Q: What does HSE06-D3(BJ)//r2SCAN+rVV10 give for the etch reaction 1/2 In2O3(s) + 3 HCl(g) + 2 NMe3(g) → InCl3(NMe3)2(g) + 1.5 H2O(g) of solid In<sub>2</sub>O<sub>3</sub> (space group Ia-3) (remark: only r2SCAN+rVV10 has a lab check's verdict)?
A: The overall reaction energy per atom removed is -2.85 eV.

Q: What does r2SCAN+rVV10//rev-vdW-DF2 give for the reaction Ti(CH3)2* → Ti(CH3)* + CH3* on Si-terminated C54-TiSi2(111) (remark: the same calculation in rev-vdW-DF2 missed its lab check; the saddle is mainly another motion than the bond's breaking)?
A: The activation energy (E<sub>a</sub>) relative to the adsorbed reactant state is 0.55 eV.

Task: estimate the PBEsol on r2SCAN geometries result for 1/2[1-10](111) slip in AlSb (space group F-43m) (in the shuffle set, under 3% tensile strain along the plane's normal, counting the work against that constant stress) (remark: not checked against measurements).
Answer: unstable stacking energy, atoms relaxed only perpendicular to the fault plane 837 mJ/m²

Q: What does PBEsol on r2SCAN+rVV10 geometries give for a free-standing (101) slab of polar orthorhombic (Pca21) Hf<sub>0.5</sub>Zr<sub>0.5</sub>O<sub>2</sub> with 8 cation layers (polar axis c, Hf and Zr in alternate planes, at -3% biaxial strain, bare, faces named by its polarization as cut) (remark: not checked against measurements; the film left that phase as it relaxed, and what it became depends on the search)?
A: The surface excess energy per unit area, averaged over both sides and referenced to the equally strained crystal is 1.742 J/m², the energy relative to the unstrained bulk monoclinic (P21/c) phase is 594.9 meV per cation and the electron potential energy in vacuum outside the positive polar surface minus that outside the negative one is -0.16 eV.